Calculated properties

When CsBiO$_{2}$ (C2/c) is calculated with r²SCAN, the lattice thermal conductivity in its best direction at 300 K by the Boltzmann equation in r2SCAN is 2.32 W/(m K). We ran r²SCAN on Ba$_{4}$Zr$_{3}$O$_{10}$ (I4/mmm) and found that its lattice thermal conductivity in its best direction at 300 K by the Boltzmann equation in r2SCAN is 3.54 W/(m K). When Zn$_{2}$SiSe$_{4}$ (I-4) (temperature: 300) is calculated with r²SCAN, the lattice thermal conductivity in its best direction at 300 K by the Boltzmann equation in r2SCAN is 7.65 W/(m K), the mean lattice thermal conductivity with one isotope of each element at 300 K by the Boltzmann equation in r2SCAN is 7.44 W/(m K), the share of the heat-carrying phonons' scattering that is by four-phonon collisions at 300 K by the Boltzmann equation in r2SCAN is 6.8 %, the free path beyond which half of the heat is carried at 300 K by the Boltzmann equation in r2SCAN is 96.1 nm, the lattice thermal conductivity along a at 300 K by the Boltzmann equation in r2SCAN is 7.65 W/(m K) and the lattice thermal conductivity along b at 300 K by the Boltzmann equation in r2SCAN is 7.65 W/(m K). We ran r²SCAN on SrAl4O7 (C2/c) and found that its lattice thermal conductivity in its best direction at 300 K by the Boltzmann equation in r2SCAN is 10.96 W/(m K). When BaCdPF (P4/nmm) is calculated with r²SCAN, the lattice thermal conductivity in its best direction at 300 K by the Boltzmann equation in r2SCAN is 5.07 W/(m K) and the rise in the lattice thermal conductivity in r2SCAN at 300 K with one isotope of each element is 1.12 %. We ran r²SCAN on Ba2InSbO6 (Fm-3m) and found that its lattice thermal conductivity in its best direction at 300 K by the Boltzmann equation in r2SCAN is 5.17 W/(m K). When ordered Ge$_{0.5}$Si$_{0.5}$S$_{2}$ (I-4) is calculated with r2SCAN+rVV10, the lattice thermal conductivity in its best direction at 300 K by the Boltzmann equation in r2SCAN is 11.41 W/(m K). We ran r2SCAN+rVV10 on K$_{2}$MgGeTe$_{4}$ (I-42m) and found that its lattice thermal conductivity in its best direction at 300 K by the Boltzmann equation in r2SCAN is 2.12 W/(m K). We ran r²SCAN on perovskite BaSnO$_{3}$ and found that its lattice thermal conductivity in its best direction at 300 K by the Boltzmann equation in r2SCAN is 8.42 W/(m K). When ordered MgTe$_{0.75}$Se$_{0.25}$ (Pmm2) is calculated with r2SCAN+rVV10, the lattice thermal conductivity in its best direction at 300 K by the Boltzmann equation in r2SCAN is 10.99 W/(m K). We ran r²SCAN on rhombohedral Lu$_{6}$UO$_{12}$ and found that its lattice thermal conductivity in its best direction at 300 K by the Boltzmann equation in r2SCAN is 6.28 W/(m K). When NbSe$_{2}$I$_{2}$ (C2/m) is calculated with r2SCAN+rVV10, the lattice thermal conductivity in its best direction at 300 K by the Boltzmann equation in r2SCAN is 4.11 W/(m K). We ran r2SCAN+rVV10 on Li2MgSiS4 (Pmn21) and found that its lattice thermal conductivity in its best direction at 300 K by the Boltzmann equation in r2SCAN is 11.74 W/(m K). When delafossite CuInO$_{2}$ is calculated with r²SCAN, the lattice thermal conductivity in its best direction at 300 K by the Boltzmann equation in r2SCAN is 37.31 W/(m K). When Ti$_{8}$O$_{13}$ (R-3) is calculated with r²SCAN, the lattice thermal conductivity in its best direction at 300 K by the Boltzmann equation in r2SCAN is 2.81 W/(m K) and the rise in the lattice thermal conductivity in r2SCAN at 300 K with one isotope of each element is 0.17 %. When BaPo (Fm-3m) is calculated with r²SCAN, the lattice thermal conductivity in its best direction at 300 K by the Boltzmann equation in r2SCAN is 5.60 W/(m K). We ran r²SCAN on Ti$_{5}$Al$_{2}$CN$_{2}$ (R3m) (temperature: 300, grain: 20) (remark: without scattering by electrons; metallic, and in good metals electrons carry most of the heat; the lattice part leaves out scattering by electrons, so may be too high) and found that its lattice thermal conductivity in its best direction at 300 K by the Boltzmann equation in r2SCAN is 38.62 W/(m K), its mean lattice thermal conductivity with one isotope of each element at 300 K by the Boltzmann equation in r2SCAN is 33.21 W/(m K), its lattice thermal conductivity along a at 300 K by the Boltzmann equation in r2SCAN is 38.62 W/(m K), its lattice thermal conductivity along b at 300 K by the Boltzmann equation in r2SCAN is 38.62 W/(m K) and its lattice thermal conductivity along c at 300 K by the Boltzmann equation in r2SCAN is 14.96 W/(m K). We ran r²SCAN on Ag$_{2}$InAlSe$_{2}$S$_{2}$ (C2) and found that its lattice thermal conductivity in its best direction at 300 K by the Boltzmann equation in r2SCAN is 0.64 W/(m K). When CaNb2O4 (Pbcm) is calculated with r²SCAN, the lattice thermal conductivity in its best direction at 300 K by the Boltzmann equation in r2SCAN is 34.87 W/(m K). We ran r²SCAN on CdSnAsP (I2$_{1}$2$_{1}$2$_{1}$) and found that its lattice thermal conductivity in its best direction at 300 K by the Boltzmann equation in r2SCAN is 11.60 W/(m K). When Mg$_{3}$Nb$_{2}$O$_{8}$ (C2/m) is calculated with r²SCAN, the lattice thermal conductivity in its best direction at 300 K by the Boltzmann equation in r2SCAN is 11.59 W/(m K). When chalcopyrite LiInSe$_{2}$ (I-42d) is calculated with r²SCAN, the lattice thermal conductivity in its best direction at 300 K by the Boltzmann equation in r2SCAN is 8.52 W/(m K). When LiZn$_{2}$GaS$_{4}$ (I-42m) is calculated with r²SCAN, the lattice thermal conductivity in its best direction at 300 K by the Boltzmann equation in r2SCAN is 16.40 W/(m K) and the rise in the lattice thermal conductivity in r2SCAN at 300 K with one isotope of each element is 3.69 %. When ordered MgSe$_{0.5}$S$_{0.5}$ (Pna2$_{1}$) (temperature: 300) is calculated with r²SCAN, the lattice thermal conductivity in its best direction at 300 K by the Boltzmann equation in r2SCAN is 12.47 W/(m K), the mean lattice thermal conductivity with one isotope of each element at 300 K by the Boltzmann equation in r2SCAN is 11.84 W/(m K), the share of the heat-carrying phonons' scattering that is by four-phonon collisions at 300 K by the Boltzmann equation in r2SCAN is 9.2 %, the free path beyond which half of the heat is carried at 300 K by the Boltzmann equation in r2SCAN is 112.1 nm, the lattice thermal conductivity along a at 300 K by the Boltzmann equation in r2SCAN is 10.53 W/(m K) and the lattice thermal conductivity along b at 300 K by the Boltzmann equation in r2SCAN is 10.86 W/(m K). We ran r²SCAN on C-type Lu$_{2}$Si$_{2}$O$_{7}$ and found that its lattice thermal conductivity in its best direction at 300 K by the Boltzmann equation in r2SCAN is 11.28 W/(m K) and its rise in the lattice thermal conductivity in r2SCAN at 300 K with one isotope of each element is 0.14 %. When K$_{2}$AgSb (Cmcm) is calculated with r²SCAN, the lattice thermal conductivity in its best direction at 300 K by the Boltzmann equation in r2SCAN is 1.04 W/(m K). When Sr$_{2}$MgH$_{6}$ (P-3) (temperature: 300) is calculated with r2SCAN+rVV10, the lattice thermal conductivity in its best direction at 300 K by the Boltzmann equation in r2SCAN is 8.03 W/(m K), the mean lattice thermal conductivity with one isotope of each element at 300 K by the Boltzmann equation in r2SCAN is 6.08 W/(m K), the share of the heat-carrying phonons' scattering that is by four-phonon collisions at 300 K by the Boltzmann equation in r2SCAN is 10.4 %, the free path beyond which half of the heat is carried at 300 K by the Boltzmann equation in r2SCAN is 34.1 nm, the lattice thermal conductivity along a at 300 K by the Boltzmann equation in r2SCAN is 5.02 W/(m K) and the lattice thermal conductivity along b at 300 K by the Boltzmann equation in r2SCAN is 5.02 W/(m K). When K3Ca2BiO6 (C2/m) is calculated with r²SCAN, the lattice thermal conductivity in its best direction at 300 K by the Boltzmann equation in r2SCAN is 5.13 W/(m K). When MgZnS2 (I-42d) is calculated with r²SCAN, the lattice thermal conductivity in its best direction at 300 K by the Boltzmann equation in r2SCAN is 15.46 W/(m K). When Al$_{2}$Si$_{2}$O$_{7}$ (C2/c) (temperature: 300, grain: 1) is calculated with r2SCAN+rVV10, the lattice thermal conductivity in its best direction at 300 K by the Boltzmann equation in r2SCAN is 23.16 W/(m K), the mean lattice thermal conductivity with one isotope of each element at 300 K by the Boltzmann equation in r2SCAN is 21.11 W/(m K), the share of the heat-carrying phonons' scattering that is by four-phonon collisions at 300 K by the Boltzmann equation in r2SCAN is 8.4 %, the free path beyond which half of the heat is carried at 300 K by the Boltzmann equation in r2SCAN is 137.1 nm, the lattice thermal conductivity along a at 300 K by the Boltzmann equation in r2SCAN is 20.77 W/(m K) and the lattice thermal conductivity along b at 300 K by the Boltzmann equation in r2SCAN is 19.23 W/(m K). We ran r2SCAN+rVV10 on CaAl$_{2}$Se$_{4}$ (Cccm) and found that its lattice thermal conductivity in its best direction at 300 K by the Boltzmann equation in r2SCAN is 3.96 W/(m K). We ran r2SCAN+rVV10 on ordered CaTe$_{0.5}$S$_{0.5}$ (R3m) and found that its lattice thermal conductivity in its best direction at 300 K by the Boltzmann equation in r2SCAN is 3.69 W/(m K).